amorphous Si₃N₄ film surface with NH₂ and NH site densities of 4.3 and 4.3 nm⁻², respectively, reaction N-H* + Ru(EtCp)2 → N-Ru(EtCp)* + EtCpH (Ru(EtCp)2 = bis(ethylcyclopentadienyl)ruthenium) at a full inhibitor layer of butanal (bound by butanal → C4H8O*; 0.9 per nm²), 1.16 nm² cell; optB88-vdW//r2SCAN+rVV10 (remark: not checked against measurements; its edge-sharing tetrahedra may be unusually reactive; one patch of a glass that a learned potential made; the slab has a lower form); apparent activation energy relative to the separated reactants: 1.11 eV; activation energy Ea referenced to the adsorbed state: 2.40 eV; transition-state energy difference between the inhibited and uninhibited surfaces (inhibited − uninhibited, each at its best site): -0.18 eV; ΔE, separated reactants → adsorbed products: 0.19 eV; overall energy change of reaction from isolated reactants to isolated products: 1.51 eV
SiOCH model surface of methylated a-SiO₂ (2.8 Si-CH₃/nm², 1.4 OH/nm²), reaction O-H* + Hf(NMe2)4 → O-Hf(NMe2)3* + HNMe2 (Hf(NMe2)4 = tetrakis(dimethylamido)hafnium) at a full inhibitor layer of acetic acid (bound by AcOH + OH* → C2H3O2* + H2O; 0.7 per nm²), 1.45 nm² cell; rev-vdW-DF2//r2SCAN+rVV10 (remark: not checked against measurements; one patch of a glass that a learned potential made; the slab may have a lower form; the top may be a constrained point on the way into the layer); apparent activation energy relative to the separated reactants: -0.21 eV